Simulation summary

MgTi2N3 in Immm, spin-orbit: if heavy / DFT-r2SCAN / phonon-limited resistivity at 300 K along the most conductive direction (r2SCAN, with any spin-orbit correction): 22.83 μΩ·cm / maximum-to-minimum directional resistivity ratio from r2SCAN with any spin-orbit coupling correction: 1.57 / phonon-limited resistivity at 77 K from the Ziman formula (r2SCAN, including any spin-orbit correction): 1.41 μΩ·cm / phonon-limited TCR at 300 K: 0.473 % per K / Drude momentum relaxation time of electrons at 300 K in r2SCAN, with any spin-orbit coupling correction included: 8.9 fs / ħω_p (r2SCAN, incl. any SOC correction): 4.57 eV
Mg2HgZnSb4(111) slab in P21 / DFT-r2SCAN / surface formation energy: 0.41 J/m2